DFT results

Q: What does rev-vdW-DF2 give for the reaction CH3OH* + Cl* → CH3O* + HCl* on Mo(110) (remark: this method missed its lab check; probably too high; no saddle, and the path may rise further)?
A: The energy of the proposed path's top above the separately adsorbed reactants is 1.28 eV.